Simulation summary

In11Ga12Ge2P23 [P3m1, No. 156]
functional: HSE06
E_form: -0.4 eV per atom

Mg4As2Te [Fd-3m, No. 227]
functional: HSE06
calculated band-gap energy: 1.9 eV

BaLaPd4GeSi3 [P4/nmm, No. 129]
functional: r2SCAN
magnetic moment: 0.0 μB/atom

NaMgHf2AuB5(0001) [P-3m1, No. 164]
functional: r2SCAN
work function: 3.3 eV

PdHf7O16 [C2/c, No. 15]
functional: r2SCAN
volume: 12 Å^3/atom

La2Cm4O11 [P21/c]
functional: r2SCAN
highest magnetic moment on any atom: 6.02 Bohr magnetons
magnetic polarization J: 1.11 T
magnitude of the spin polarisation P at the Fermi energy: 100 %
energy of the lowest non-ferromagnetic order relative to the ferromagnetic state: 18 meV per magnetic atom

TiPt2Cd(211) [Pmmn, No. 59]
functional: r2SCAN
work function: 4.5 eV

Sr2Mg7As6 [P-31m, No. 162]
functional: HSE06
calculated band-gap energy: 1.4 eV

Zn2In2GaAs3Te2 [C2, No. 5]
functional: DD-r2SCANH with spin-orbit coupling
DD-r2SCANH minimum direct gap minus fundamental gap: 0.00 eV

Pd7Se6 [Pm-3m]
functional: r2SCAN
bulk modulus B: 111 GPa

PtCd [P213, No. 198]
functional: r2SCAN
E_form: -0.3 eV per atom

HoErOs2B4 [P21/m], (101) surface
functional: r2SCAN+rVV10
work function: 2.7 eV

Fe4AlB4 [Immm]
functional: r2SCAN
magnetic moment: 0.8 μB/atom

PbHfO3(11-20) [R3c, No. 161]
functional: r2SCAN
γ_surf: 1.3 J/m2

ErScNi(210) [Pnma, No. 62], nonmagnetic calculation
functional: r2SCAN
γ_surf: 1.3 J/m2

LiCaTeI(0001) [P-3m1, No. 164], against: InP
functional: band alignment (HSE06, as a correction to r2SCAN+rVV10)
HSE06 conduction band offset relative to InP for the most stable surface: 1.30 eV
VBO for holes coming from InP (HSE06, most stable face): 0.88 eV
lowest carrier injection barrier from InP calculated with the HSE06 hybrid functional: 0.88 eV